Simulation summary

formula; symmetry; system; theory; remark; result; experiment
Li2TaNbO6; R3; (01-15) surface; r2SCAN meta-GGA; -; E_surf 1.25 J/m²; -
14H-silicon carbide; P3m1, no. 156; -; HSE06 hybrid DFT; -; calculated electronic band gap 2.69 eV; SiC (2H, P63mc): band gap 3.33 eV (indirect)
silver aluminum selenide AgAl5Se8; P-42m, no. 111; -; r2SCAN+rVV10; with most of the surface rearranged; "equilibrium crystal shape (ECS) elongation 1; ECS flatness 1.44; largest {hkl} Wulff area fraction 38 %; mean specific surface energy of the Wulff polyhedron 0.50 J/m²; formation energy ΔEf for a 5 nm crystallite -0.798 eV atom⁻¹; equilibrium crystal shape (ECS) sphericity Ψ 0.89"; -
Zr26TiO54; Fm-3m; -; HSE06 hybrid DFT; -; calculated electronic band gap 3.79 eV; -
Nb5Ga3 intermetallic; I4/mcm, no. 140; (321)-oriented surface; r2SCAN meta-GGA; -; electron work function 4.13 eV; -
Sb4Te3Se3; Cm, no. 8; -; optB86b-vdW; -; magnetization M 0.00 Bohr magnetons per atom; -
Ga3O3(AsO4); R3m, no. 160; -; HSE06 hybrid DFT; -; calculated electronic band gap 4.70 eV; -
Mg2TeO5; Cmcm; -; r2SCAN+rVV10; -; "modulus of elasticity in shear 67 GPa; Young modulus 173 GPa"; -
yttrium chromate(V); I41/amd, no. 141; -; r2SCAN+U, with HSE06's ε∞; -; frequency of the highest optical mode at the Γ point (LO–TO splitting included) 946 cm-1; -
sodium silver gadolinium bromide Na2AgGdBr6; C2, no. 5; -; HSE06 hybrid DFT; -; calculated electronic band gap 4.35 eV; -
(010)-oriented lutetium molybdate surface; C2/c, no. 15; -; r2SCAN meta-GGA; -; E_vac − E_VBM 8.19 eV; -
AlRuO4; P21/c; interstitial Cl; r2SCAN meta-GGA; with the framework broken; binding energy (BE) of one additional Cl atom -4.50 eV; -